DFT results

Task: estimate the r²SCAN ΔSCF on HSE06 geometries result for an O atom (bonded to 2 Si at 1.63 Å with an angle of 130°; 3.1 Å from the defect's centre; 2.9 Å into the amorphous SiO2 from the interface) at a Si dangling bond (backed by three Si, a model of the Pb1 centre) with added NH2 (charge 0; 0.6 Å into the amorphous SiO2 from the interface) in a stack of SiO2 on Si(001) (remark: atoms' shifts narrowly missed their lab check; one small model of the interface).
Answer: O 1s CLS vs. mean BE inside defect-free a-SiO2 -0.11 eV

Q: What does r²SCAN ΔSCF give for an O atom (neighbours In at 2.04 Å (which has 4 O), In at 2.13 Å (5 O), In at 2.16 Å (6 O)) in a-InGaZnO4 at a low density of 5.53 g/cm³ (defect-free, melt-quenched sample 7) (remark: not checked against measurements; a learned potential made the glass)?
A: The EB(O 1s) − ⟨EB(O 1s, defect-free film)⟩ is -0.32 eV.

Q: What does r²SCAN ΔSCF on r²SCAN+rVV10 geometries give for an O atom (in C8H13HfO; bonded to C and Hf; accepting an H bond from O) of the adsorbed product of the step O-H* + Hf(MeCp)2Me(OMe) → O-Hf(MeCp)Me(OMe)* + MeCpH on (101)-oriented α-cristobalite SiO2 with a single-silanol surface concentration of 4.9 × 10¹⁴ cm⁻² (adsorbed at an areal density of 0.61/nm²) (remark: not checked against measurements; the product may have lower forms)?
A: The core-level O 1s binding-energy shift (relative to O bonded to C and Hf in gaseous Hf(MeCp)2Me(OMe)) is 0.78 eV, the initial-state part of the O 1s shift (relative to O bonded to C and Hf in gaseous Hf(MeCp)2Me(OMe)) is 1.27 eV and the final-state (screening) part of the O 1s shift (relative to O bonded to C and Hf in gaseous Hf(MeCp)2Me(OMe)) is -0.49 eV.